| Formula | Symmetry | Theory | Result |
|---|---|---|---|
| niobium nitride Nb3N2 | No. 167 | DFT-r2SCAN | field gradient Vzz at N -0.17 10²¹ V/m²; asymmetry η of the gradient at N 0.00; frequency of ¹⁴N's highest NQR line 0.0616 MHz |
| magnesium hafnium nitride MgHfN2 | No. 141 | DFT-r2SCAN | field gradient Vzz at N 0.79 10²¹ V/m²; asymmetry η of the gradient at N 0.73; frequency of ¹⁴N's highest NQR line 0.363 MHz |
| MgZrN2 | I41/amd | DFT-r2SCAN | field gradient Vzz at N 1.05 10²¹ V/m²; asymmetry η of the gradient at N 0.79; frequency of ¹⁴N's highest NQR line 0.493 MHz |
| lithium zirconium nitride Li2ZrN2 | No. 164 | DFT-r2SCAN | field gradient Vzz at N 0.45 10²¹ V/m²; asymmetry η of the gradient at N 0.00; quadrupole coupling of ¹⁴N 0.221 MHz |